Computed values

V₄Au (space group I4/m, tetragonal) / LDA / D(E) averaged from about 0.2 eV below to about 0.2 eV above E_F 1.079 states/eV per atom
AgAlTe₂ (space group P3m1, trigonal) / MACE-MPA-0+D3(BJ) (machine-learned potential) / c44 3.74 GPa / Poisson's ratio (Hill) 0.429 / polycrystalline longitudinal sound velocity 3.294 km s⁻¹ / polycrystalline shear wave velocity 1.164 km s⁻¹ / Debye temperature Θ_D from the average sound velocity 132.4 K